We ran r2SCAN+rVV10 on the ligand transfer O* + Hacac → O-H* + acac*, which hands acac to a top In atom (originally bonded to 5 O) on bare bixbyite In2O3(111) (1.78 nm² cell) and found that its O-In distance of the newly formed bond in the product is 2.27 angstrom and its H-O distance of the newly formed bond in the product is 0.97 angstrom.